Calculated properties

BaRh₂GaGe (I4mm); r2SCAN; interband imaginary permittivity ε″ at 3 eV: 10; interband imaginary permittivity ε″ at 5 eV: 5.2
SrZn2Ge2 (P4/nmm); r2SCAN; interband imaginary permittivity ε″ at 0.5 eV: 29; interband imaginary permittivity ε″ at 0.75 eV: 19; interband imaginary permittivity ε″ at 1 eV: 12; interband imaginary permittivity ε″ at 1.25 eV: 7.0; interband imaginary permittivity ε″ at 1.5 eV: 5.9; interband imaginary permittivity ε″ at 2 eV: 18
Mg₅₄Ag₁₇ (Immm); r2SCAN; interband imaginary permittivity ε″ at 3 eV: 4.7; interband imaginary permittivity ε″ at 5 eV: 1.0
Co₂RhTe₆ (C2/m); r2SCAN; interband imaginary permittivity ε″ at 0.5 eV: 22; interband imaginary permittivity ε″ at 0.75 eV: 23; interband imaginary permittivity ε″ at 1 eV: 23; interband imaginary permittivity ε″ at 1.25 eV: 20; interband imaginary permittivity ε″ at 1.5 eV: 25; interband imaginary permittivity ε″ at 2 eV: 26